## Mg5SSe4 (Immm)
DSH results
calculated smallest direct gap: 3.072 eV

## AlSiSe (R-3m), lattice parameters set to AlSiS values
HSE results
calculated smallest direct gap: 2.800 eV

## Cd3Hg2Zn3S8 (P3m1), at 4.5 GPa
RS-DDH results
calculated smallest direct gap: 1.821 eV

## BaOBr (C2/m)
ωB97X results
calculated smallest direct gap: 9.404 eV